r2SCAN run on rutile magnesium difluoride (space group P42/mnm), interstitial Si atom (Si_i) finished: Bader charge of the Si atom (defect charge +4) = 3.43 e, Bader charge of the Si atom (defect charge +1) = 1.06 e, Bader charge of the Si atom (defect charge 0) = 0.25 e, Bader charge of the Si atom (defect charge -1) = -0.52 e, Bader charge of the Si atom (defect charge -2) = -1.32 e, Bader charge of the Si atom (defect charge -3) = -2.05 e
rev-vdW-DF2//r2SCAN+rVV10 run on (100)-(2×1) Si0.5Ge0.5 with one F on each dimer atom, etch step (*Si)2(*SiF)GeF + HF(g) → (*Si)(*SiF)GeF2 + *SiH (HF breaking the Ge-Si back bond), initial Ge site coordination: 1 F at 1.74 Å + 3 Si at 2.40/2.41/2.46 Å, A_cell = 1.22 nm² (remark: not checked against measurements; one random arrangement of the alloy) finished: adsorption energy before reaction (negative if bound) = -0.49 eV, reaction energy (from the separated reactants to the product) = 0.07 eV
HSE06 on r2SCAN geometries run on amorphous InZnO_x (In/Zn = 1/1), O atom (bonded to 2 In and 2 Zn; to 3 In and 1 Zn without the defect; 2.13 Å from the defect) at an O vacancy (charge +2; the missing O was bonded to 2 In and 2 Zn; nearest metals Zn at 2.1 Å, In at 2.3 Å, In at 2.5 Å, Zn at 3.0 Å and Zn at 3.1 Å) (remark: such values missed their lab check; a learned potential made the glass) finished: quadrupole coupling C_Q of ¹⁷O = -2.52 MHz
ωB97M-V//ωB97X-D3(BJ) run on the gas-phase ion-pair formation e⁻ + HfCl4(AsH3) → HfCl4⁻ + AsH3⁺ + e⁻ (remark: not checked against measurements) finished: thermochemical threshold energy at 0 K = 8.81 eV
HSE06 run on rutile GeO2 (space group P42/mnm), Al on Ge's site, charge 0, spin 1/2, about Cs symmetry, nucleus: O with 3 Ge at 1.89 to 1.90 Å, 2.66 Å from the atom with the most spin, mean of 2 alike finished: principal ¹⁷O hyperfine value (smallest in size) = 2.30 MHz, principal ¹⁷O hyperfine value (middle in size) = 2.66 MHz, principal ¹⁷O hyperfine value (largest in size) = -12.9 MHz, core-polarization part of the isotropic ¹⁷O hyperfine coupling = 3.96 MHz
a collision-limit estimate on CCSD(T)//PBE0-D3(BJ) run on gas-phase reaction AlH3(NMe3) → AlH2(NMe3) + H (remark: not checked against measurements) finished: log10 of an upper bound on the high-pressure rate constant in s⁻¹ (200 °C) = -23.7, log10 of an upper bound on the high-pressure rate constant in s⁻¹ (300 °C) = -16.5, log10 of an upper bound on the high-pressure rate constant in s⁻¹ (400 °C) = -11.5
HSE06 ΔSCF on r2SCAN+rVV10 geometries run on pristine monoclinic ZrO2(-111), Si atom (in Cl4Si2; bonded to 2 Cl and Si, and to O of the surface; one of 2 alike) of reacted Si2Cl6 (split into Cl4Si2 (on O and Zr) and 2 × Cl (on Zr)), coverage = 0.75/nm2 (remark: its lab check passed, but had no case like this; other products may be lower) finished: core-level Si 2p3/2 binding energy (from the vacuum level of the adsorbate-free surface, calibrated to one measured line) = 107.96 eV
r2SCAN-D4//ωB97X-D3(BJ) run on gas-phase dissociative electron attachment e⁻ + Hf(NH2)3(NMe2) → Hf(NH2)2(NMe2) + NH2⁻ (remark: not checked against measurements) finished: thermochemical threshold energy at 0 K = 3.81 eV
optB88-vdW//rev-vdW-DF2 run on dissociation of adsorbed O3 into adsorbed O2 and O on Ni(111) (remark: the same calculation in rev-vdW-DF2 missed its lab check; a stray imaginary mode, so a lower structure may lie near; it probably has a faster way to split; no saddle, as the path falls straight to the products) finished: energy of the proposed path's top above the adsorbed reactant = 0.49 eV
r2SCAN with HSE06 band edges run on cubic strontium titanium trioxide, In at the Ti position (In_Ti) (remark: a further charge may be stable; this method missed its lab check) finished: only stable charge = -1 e
r2SCAN run on bixbyite diindium trioxide (space group Ia-3), interstitial Ge diffusion, path: the lowest for long-range travel, charge +4 (remark: depends on the cell's size; a rival form or path lies close; not checked against measurements) finished: migration volume (positive if pressure raises the barrier) = -4.2 Å³, slope of the migration barrier with tensile biaxial strain in the (001) plane (minimum over orientations) = -170 meV/%, slope of the migration barrier with tensile biaxial strain in the (001) plane (maximum over orientations) = 191 meV/%, slope of the migration barrier with tensile strain under uniaxial stress along [110] (minimum over orientations) = -100 meV/%, slope of the migration barrier with tensile strain under uniaxial stress along [110] (maximum over orientations) = 198 meV/%
scalar-relativistic r2SCAN run on titanium–lutetium neutral-atom pair in isolation, lowest-energy state found, separate α and β spatial orbitals finished: net number of unpaired spins (2.2 Å apart) = 5